DFT results

compound & case & theory & remark & defect transition level above the valence band of GaN for charge +1 → 0, without lattice relaxation after the transition [eV] & E(q = 0, geometry of q = +1) − E(q = 0, relaxed geometry) [eV] & defect transition level above the valence band of GaN for charge 0 → +1, without lattice relaxation after the transition [eV] & E(q = +1, geometry of q = 0) − E(q = +1, relaxed geometry) [eV] & configuration-coordinate difference ΔQ between the +1 and 0 charge states [amu^½ Å] \\
\hline
N on O's site near the interface of SiO2 on the polar faces of GaN & 1.3 Å into the amorphous SiO2 from interface 1, the Ga face, (0001), of GaN against SiO2, at a site bonded to 1 Ga + 1 Si & HSE06 & one site in one model; a metastable level; this method missed its lab check; includes rebonding & 2.15 & 1.18 & -0.10 & 1.07 & 6.0 \\
Ga-vacancy defect near the interface of a pseudomorphically strained Al$_{0.5}$Ga$_{0.5}$N epilayer on GaN(0001) & in GaN, 6.2 Å from interface 1 (GaN (0001), Ga face, against Al$_{0.5}$Ga$_{0.5}$N), 4 N neighbours & HSE06 & one site in one model; a metastable level; a broken-symmetry spin state; this method missed its lab check & 1.07 & 0.37 & 0.22 & 0.48 & 1.8 \\